{"formula": "Rh2W (010)", "sg": "Pnma", "case": "6.5 Å thick film", "xc": "DFT-PBEsol", "specific surface energy [J/m^2]": 3.0}
{"formula": "Sc3RhIn3Sn2", "sg": "P-62m", "case": "(10-10) surface, 12.7 Å film", "xc": "DFT-PBEsol", "specific surface energy [J/m^2]": 0.9}